Calculated properties

- Hg2 Mg1 Se3 in Imm2, No. 44: r2SCAN+rVV10 magnetic moment per atom 0.00 Bohr magnetons per atom
- lanthanum copper oxytelluride in P4/nmm, No. 129: r2SCAN with independent particles and HSE06's gap polarization anisotropy of the absorption onset 0.78 eV, independent-particle electronic dielectric constant 7.51, maximum theoretical power conversion efficiency (PCE) of a solar absorber layer 500 nm thick 13.9 %, absorption coefficient at 589 nm 0.00 per μm
- orthorhombic calcium hafnium oxide: a fit to the RPA's screening (on r2SCAN's bands) screening wave vector 1.44 Å⁻¹
- PdAuTl2 in P-3m1: Ziman's formula (on r2SCAN's electron-phonon coupling, with PBEsol's spin-orbit correction) relative increase in electron-phonon resistivity with temperature at room temperature in r²SCAN (spin-orbit correction included, if any) 0.339 % per K
- sinhalite (MgAlBO₄): r2SCAN+rVV10 E_form -3.08 eV/atom
- Ga1 Ge1 Li1 in P6₃mc, No. 186: r2SCAN K_0 61 GPa
- K2ZnS2 in Ibam: r2SCAN a-axis lattice thermal conductivity at room temperature (r2SCAN, phonon BTE) 1.60 W/mK, component of the lattice thermal conductivity tensor along b at room temperature (DFT-r2SCAN, BTE) 1.21 W/mK, phonon thermal conductivity along the c axis at room temperature from r2SCAN Boltzmann transport calculations 2.33 W/mK, mean free path above which phonons carry half of the heat at room temperature (Boltzmann transport, r²SCAN) 15.4 nm, κ_L (avg., isotopically pure, 300 K, r2SCAN-BTE) 1.72 W/mK, four-phonon contribution to the total scattering rate of heat-carrying phonons at room temperature (BTE, r2SCAN) 10.8 %
- As1 Ge1 P1 Zn1 in I2₁2₁2₁, No. 24: r2SCAN+rVV10 G-modulus 49 GPa, E-modulus 123 GPa
- Er2 O6 Te1 in P4₂/mnm, No. 136: HSE06 (remark: 4f levels left out) calculated band gap 4.80 eV
- Mg2InSbO6 in R3: HSE06 κ_ph(300 K) along a from HSE06 Boltzmann transport calculations 10.31 W/mK, κ_L along b at room temperature (BTE, HSE06) 10.31 W/mK, HSE06 κ_ph(300 K) along the crystallographic c axis from the Peierls–Boltzmann equation 11.29 W/mK, phonon mean-free-path at a normalised accumulated thermal conductivity of 0.5 at room temperature (Peierls–Boltzmann equation, HSE06) 73.3 nm, average lattice thermal conductivity without isotope scattering at room temperature from the Boltzmann transport equation using HSE06 10.69 W/mK, fraction of the scattering of heat-carrying phonons arising from four-phonon (4ph) processes in an HSE06 Boltzmann transport calculation at room temperature 3.5 %
- FeOF in P42/m: r2SCAN+U magnetic moment per atom 0.00 Bohr magnetons per atom
- (101̄)-oriented As4 Sr3 Zn2 surface in C2/m, No. 12: r2SCAN E_vac − E_F 3.61 eV